Computed values

According to PBE+D3(BJ), TaMoS4 (Pm) has a density of states N(E) averaged over approximately E$_{F}$ ± 0.2 eV of 0.443 states/eV per atom.
According to PBE, the (10-10) surface of HfTi2N3 (P-3m1) (10.7 Å film) has a density of states N(E) averaged over approximately E$_{F}$ ± 0.2 eV of 0.466 states/eV per atom.
At the LDA level, a (11$\bar{2}$0)-oriented anti-CdI2-type dititanium oxide surface (thickness t = 7.4 Å) shows a density of states N(E) averaged over approximately E$_{F}$ ± 0.2 eV of 0.939 states/eV per atom.
According to PBEsol, a (001)-oriented film of copper (Cu) (ca. 11 Å thick, outermost copper exchanged for nickel) (remark: doubtful) has a density of states N(E) averaged over approximately E$_{F}$ ± 0.2 eV of 1.147 states/eV per atom.